r²SCAN with a full core hole run on underdense amorphous InGaZnO4 of density 4.75 g/cm³, O atom (neighbours Ga at 1.87 Å (which has 4 O), In at 2.11 Å (4 O), In at 2.12 Å (5 O); 3.29 Å from the defect) at an O vacancy (charge 0; the missing O was bonded to 3 In and 1 Ga; nearest metals In at 1.6 Å, In at 2.2 Å, In at 2.5 Å, Ga at 2.6 Å and Zn at 3.4 Å), smeared by 1 eV, energy axis anchored to the peak position measured for ZnO (remark: not checked against measurements; a learned potential made the glass) finished: peak cross-section of the O K-edge absorption (1st of 3 peaks) = 1.02 Mb, peak cross-section of the O K-edge absorption (2nd of 3 peaks) = 0.54 Mb, peak cross-section of the O K-edge absorption (3rd of 3 peaks) = 0.56 Mb